{"formula": "Tl₂TeSe₄", "sg": "C2/m, No. 12", "case": "temperature: 200", "xc": "Boltzmann equation in PET-MAD, on a structure that the potential relaxed and DFT didn't", "coherence fraction κC/κL at 200 K (MLIP, BTE) [%]": 17, "fractional four-phonon scattering rate Γ4/Γ_tot of heat-carrying phonons at 200 K from the Boltzmann transport equation (BTE) using an ML interatomic potential [%]": 23, "phonon mean free path at which the normalized cumulative κL reaches 0.5 (BTE with an MLFF, T = 200 K) [nm]": 3.9, "phonon thermal conductivity along a at 200 K from the BTE with MLIP force constants [W/m-K]": 0.59, "phononic thermal conductivity κph parallel to the crystallographic b axis at 200 K from the BTE with a machine learning potential (MLP) [W/m-K]": 0.39, "c-axis lattice thermal conductivity at 200 K from the Boltzmann transport equation with a machine-learned potential [W/m-K]": 0.68}
{"formula": "Rh₈Ni₁₃Np₂B₆", "sg": "Fm-3m, No. 225", "xc": "r2SCAN", "remark": "the magnetic order is undecided", "maximum local magnetic moment [μB]": 2.28, "μ_0M_s [T]": 0.03, "magnitude of the spin polarisation of the Fermi-level density of states [%]": 44, "E(lowest non-FM order) − E(FM) [meV per magnetic atom]": -97.1}
{"formula": "Au₆MgSb", "sg": "P4/mmm, No. 123", "xc": "r2SCAN+rVV10", "heat of formation [eV/atom]": -0.13}
{"formula": "Pt₅PdBa₃", "sg": "P-3m1, No. 164", "xc": "r2SCAN", "calculated band gap [eV]": 0.00}
{"formula": "VPbBaI₆", "sg": "R3, No. 146", "xc": "PBE", "maximum local magnetic moment [μB]": 2.62, "μ_0M_s [T]": 0.08, "E(lowest non-FM order) − E(FM) [meV per magnetic atom]": 0.0}
{"formula": "CdHgLa", "sg": "P6₃/mmc, No. 194", "xc": "PBEsol, from the elastic constants", "longitudinal elastic wave velocity of the polycrystalline aggregate [km/s]": 3.14, "polycrystalline shear wave velocity vs [km/s]": 1.73, "Debye temperature θD calculated from elastic constants [K]": 191}
{"formula": "Ir₂NpGe₂", "sg": "C2/m, No. 12", "xc": "r2SCAN", "maximum local magnetic moment [μB]": 3.40, "μ_0M_s [T]": 0.00, "magnitude of the spin polarisation of the Fermi-level density of states [%]": 0.0, "E(lowest non-FM order) − E(FM) [meV per magnetic atom]": -32}
{"formula": "Cs2CaP2O7", "sg": "Cm", "xc": "r2SCAN", "volume per atom [A^3/atom]": 16.6}